We ran Boltzmann equation in PET-OMat, on a structure that the potential relaxed and DFT didn't on CuPd$_3$O$_4$ in Pnnm, #58 (temperature: 300) and found that its average phonon thermal conductivity at 300 K from Boltzmann transport with an ML potential is 35.05 W/(m K), its κ$_L$ along the highest-κ$_L$ direction (BTE, MLIP, 300 K) is 39.13 W/(m K), its MLIP-BTE phonon thermal conductivity at 300 K, minimised over all directions is 31.88 W/(m K), its anisotropy factor κ$_{lat}$(max)/κ$_{lat}$(min) at T = 300 K from the BTE with MLIP force constants is 1.23, its orientation-averaged phonon thermal conductivity at 300 K excluding phonon-isotope scattering (BTE with MLIP force constants) is 37.30 W/(m K) and its average phonon broadening relative to mode frequency at 300 K from the BTE with a machine-learning force field is 0.68 %.

When the (100) surface of CaTa2O6 in P42/mnm is calculated with r2SCAN, the surface energy is 0.93 J m⁻².